Calculated properties

Rh3Sn (Pm-3m, No. 221), (111) face, 9.0 Å thick
functional: rev-vdW-DF2
D(E) averaged from about 0.2 eV below to about 0.2 eV above E_F: 1.126 states/eV per atom

YPd2Zn4 (P42/mnm), (100) surface, 3.7 Å film
functional: HSE06
remark: doubtful
D(E) averaged from about 0.2 eV below to about 0.2 eV above E_F: 0.492 states/eV per atom

CaPtSiGe2 (I4mm), (100) surface, 8.7 Å film
functional: r2SCAN+SOC
remark: doubtful
D(E) averaged from about 0.2 eV below to about 0.2 eV above E_F: 0.367 states/eV per atom

Hf3Zr3AuSb2 (P-62m), (10-10) surface, 6.7 Å film
functional: r2SCAN+SOC
D(E) averaged from about 0.2 eV below to about 0.2 eV above E_F: 1.266 states/eV per atom

Ba2LaAu (P4mm, No. 99)
functional: r2SCAN+rVV10
D(E) averaged from about 0.2 eV below to about 0.2 eV above E_F: 1.287 states/eV per atom
Fermi velocity averaged over the Fermi surface: 2.783 10⁵ m/s

CsK2Au2 (Cmc21, No. 36)
functional: EV93
D(E) averaged from about 0.2 eV below to about 0.2 eV above E_F: 0.517 states/eV per atom

ScNb2B6 (P6/mmm, No. 191), (10-10) face, 18.6 Å thick
functional: r2SCAN
D(E) averaged from about 0.2 eV below to about 0.2 eV above E_F: 0.206 states/eV per atom

Zr2Sn (Pnma, No. 62), (100) face, 11.8 Å thick
functional: mTASK
D(E) averaged from about 0.2 eV below to about 0.2 eV above E_F: 0.831 states/eV per atom

ZrNb2CN2 (P-3m1, No. 164), (10-10) face, 10.9 Å thick
functional: LDA
D(E) averaged from about 0.2 eV below to about 0.2 eV above E_F: 0.396 states/eV per atom

Ba2AuCu (Amm2), (010) surface, 9.1 Å film
functional: r2SCAN+D3(BJ)-ATM
remark: doubtful
D(E) averaged from about 0.2 eV below to about 0.2 eV above E_F: 0.821 states/eV per atom

Sr2Ag2Ga (C2/c)
functional: r2SCAN+rVV10
D(E) averaged from about 0.2 eV below to about 0.2 eV above E_F: 0.572 states/eV per atom

ScPd (Cmcm, No. 63)
functional: PBEsol
D(E) averaged from about 0.2 eV below to about 0.2 eV above E_F: 0.691 states/eV per atom
Fermi velocity averaged over the Fermi surface: 4.191 10⁵ m/s

ScRuNiZn (F-43m, No. 216), (110) face, 8.6 Å thick
functional: r2SCAN
D(E) averaged from about 0.2 eV below to about 0.2 eV above E_F: 0.659 states/eV per atom

Ba2PdCuP2 (P-6m2, No. 187), (11-20) face, 8.3 Å thick
functional: GAM
D(E) averaged from about 0.2 eV below to about 0.2 eV above E_F: 0.560 states/eV per atom

Ir3Si (I4/mcm, No. 140), (101) face, 4.4 Å thick
functional: mBEEF
D(E) averaged from about 0.2 eV below to about 0.2 eV above E_F: 1.068 states/eV per atom

Zr2MoSi6 (C222, No. 21), (001) face, 13.4 Å thick
functional: PBEsol
D(E) averaged from about 0.2 eV below to about 0.2 eV above E_F: 0.451 states/eV per atom